DFT results

We ran PBEsol on Mg2ZnSeTe2 in I-4m2 and found that its Debye temperature Θ_D from the average sound velocity is 211.4 K.